Calculated properties

r2SCAN meta-GGA run on extra Y atom in hydrogenated amorphous silicon carbide (SiC:H) with 42% H, +1 charge state, average over supercells (remark: not checked against measurements; the glass is a bond-switching model; a lower path may be missing) finished: barrier to diffuse 10 Å from its lowest-energy site = 3.02 eV